At the HSE06 level, a P_O center (site 1 of 4) in BaH2Cu3V2O10 (space group C2/m, monoclinic) (1 in every 20 substituted) (remark: not the ground state; doubtful) shows a theoretical largest eigenvalue gap in the neighborhood of the Fermi level of 1.250 eV.